Calculated properties

Calculations on tetragonal ordered Mg<sub>0.25</sub>Cd<sub>0.5</sub>Zn<sub>0.25</sub>Se in I-4 with HSE06@PBE yield a calculated electronic band gap of 1.9 eV. Calculations on monoclinic Al<sub>2</sub>CoIr in P2<sub>1</sub> with MACE-MPA-0 (machine-learned potential) yield a volume of 13 Å3/atom. With HSE06 hybrid DFT, we obtain for tetragonal Pb<sub>4</sub>Se<sub>5</sub>Sn in I4/mmm a calculated E<sub>g</sub> (direct) of 0.381 eV. With PET-OMAD-S (machine-learned potential), we obtain for Cs2Sn2Cl3I3 in P-4m2 a formation energy per atom of -1.2 eV/atom.